Crystal & System & Functional & Remark & Result \\
\hline
Rh(acac)(CO)2 adsorbed on Rh(211) precovered with 1.7 acac per nm² & 1.78 nm² cell, acac: acetylacetonate & rev-vdW-DF2 & - & net QTAIM charge on the adsorbate -0.28 e; ΔΦ (after minus before adsorption) -0.12 eV; highest-frequency harmonic mode of the adsorbate 3102 cm^-1 \\
CHCCCHO/Ir(100) adsorption system & - & rev-vdW-DF2 & - & net QTAIM charge on the adsorbate -0.79 e; work-function difference between the surface with and without the adsorbate, one adsorbate per 1.19 nm² -0.67 eV; highest-frequency harmonic mode of the adsorbate 3050 cm^-1 \\
Ni(cyclo[CCHCHCHCH]) adsorbed on Si-terminated NiSi2(111) precovered with 15.6 Ni per nm² & 1.15 nm² cell & rev-vdW-DF2 & - & net QTAIM charge on the adsorbate -0.45 e; ΔΦ (after minus before adsorption) -0.40 eV; highest-frequency harmonic mode of the adsorbate 3111 cm^-1 \\
NO on Mo(110) precovered with 1.7 ethylbenzene molecules per nm² & 1.75 nm² cell, PhEt: ethylbenzene & rev-vdW-DF2 & the search may have missed a lower arrangement of the layer & net QTAIM charge on the adsorbate -1.46 e; ΔΦ (after minus before adsorption) 0.11 eV; highest-frequency harmonic mode of the adsorbate 665 cm^-1 \\
Al(CH3)3 adsorbed on Al-terminated RuAl(100) precovered with 2.5 Me-amd per nm² & 1.61 nm² cell, Me-amd: N,N'-dimethylacetamidinate & rev-vdW-DF2 & - & net QTAIM charge on the adsorbate -0.35 e; ΔΦ (after minus before adsorption) 0.18 eV; highest-frequency harmonic mode of the adsorbate 3039 cm^-1 \\